DFT results

BEEF-vdW on rev-vdW-DF2 geometries gives an ordered monolayer of the sulfonic acid C6H6O3S (R-SO3H → RSO3* + ½ H2, R = phenyl) on clean aluminum (111) surface (Γ = 4.15 molecules nm⁻², 2/cell) (remark: not checked against measurements) a work function of the uncoated surface of 4.27 eV.
BEEF-vdW on rev-vdW-DF2 geometries predicts that an ordered monolayer of the sulfonic acid C6H6O3S (R-SO3H → RSO3* + ½ H2, R = phenyl) on bare Ir(111) (5.24 molecules per nm², 2 per cell) (remark: not checked against measurements) has a work function of the uncoated surface of 5.71 eV.
optB88-vdW on rev-vdW-DF2 geometries predicts that an ordered monolayer of the phosphonic acid C11H25O3P (R-PO(OH)2 → RPO3H* + ½ H2, R = undecyl) on clean platinum (111) surface (Γ = 5 molecules nm⁻², 1/cell) (remark: not checked against measurements; noisy by about 0.05 eV) has a work function of the uncoated surface of 5.99 eV.
optB88-vdW on rev-vdW-DF2 geometries gives an ordered monolayer of the sulfonic acid C8H18O3S (R-SO3H → RSO3* + ½ H2, R = octyl) on bare Ag(111) (4.63 molecules per nm², 1 per cell) (remark: not checked against measurements; noisy by about 0.05 eV) a work function of the uncoated surface of 4.80 eV.